1. As1 S3 Zn1 (C2/m), +1.5% biaxial strain parallel to (001): rVV10 lowest optical phonon at the zone centre (negative if imaginary) 29.26 cm⁻¹
2. BaZn3Al (I4mm): PBEsol bulk modulus 52 GPa
3. Ag1 As1 Ba2 (R-3m): vdW-DF3-opt1 mean electron effective mass 0.28 electron masses
4. Br6 K1 Na1 Sr2 (R3): PBEsol formation energy -2.05 eV per atom